B_Al in Zr₅AlSn₃ [P6₃/mcm] (site fraction 1/4) was studied in HSE06, where its density of states within about 0.4 eV of the Fermi level equals 0.525 states/eV per atom.
Mo₄ReS₈Se₂ [Cm] was studied in r2SCAN+D3(BJ), where its density of states within about 0.4 eV of the Fermi level equals 0.449 states/eV per atom.